DFT results

LaYC (P3m1) by r2SCAN+rVV10 -> D(E<sub>F</sub>) 0.69 per eV per atom
Ti<sub>2</sub>PSe (R3m, #160) by r²SCAN -> D(E<sub>F</sub>) 0.65 per eV per atom
TaNiRuIr (Pmmm, #47) by r²SCAN -> D(E<sub>F</sub>) 0.55 per eV per atom
BaAg<sub>4</sub>Ge<sub>2</sub> (Cmmm, #65) by r²SCAN -> D(E<sub>F</sub>) 0.37 per eV per atom
Na<sub>2</sub>Pt<sub>3</sub>In (R-3m, #166) by r²SCAN -> D(E<sub>F</sub>) 0.37 per eV per atom
Mg<sub>2</sub>IrAl<sub>3</sub> (P6<sub>3</sub>/mmc, #194) by r²SCAN -> D(E<sub>F</sub>) 0.41 per eV per atom
CeTl2Sn (P4/mmm) by r²SCAN -> D(E<sub>F</sub>) 0.70 per eV per atom
La2Ni2In (P4/mbm) by r²SCAN -> D(E<sub>F</sub>) 0.68 per eV per atom
ZrAs (zirconium monoarsenide) (Fm-3m, #225) by r²SCAN -> D(E<sub>F</sub>) 0.50 per eV per atom
PdCuAl<sub>3</sub> (P3m1, #156) by r²SCAN -> D(E<sub>F</sub>) 0.18 per eV per atom
Ni<sub>2</sub>RhPt (I4/mmm, #139) by r²SCAN -> D(E<sub>F</sub>) 1.17 per eV per atom
Ba<sub>3</sub>InTi<sub>2</sub>O<sub>9</sub> (P-3m1, #164) by r²SCAN -> D(E<sub>F</sub>) 0.36 per eV per atom
ordered ZnGa<sub>0.5</sub>Al<sub>4.5</sub> (P4/mmm, #123) by r²SCAN -> D(E<sub>F</sub>) 0.32 per eV per atom
TcTeS (F-43m, #216) by r²SCAN -> D(E<sub>F</sub>) 0.028 per eV per atom
NbAl (P4/mmm) by r²SCAN -> D(E<sub>F</sub>) 0.51 per eV per atom
Sr<sub>2</sub>InSi<sub>2</sub> (P4/mbm, #127) by r²SCAN -> D(E<sub>F</sub>) 0.36 per eV per atom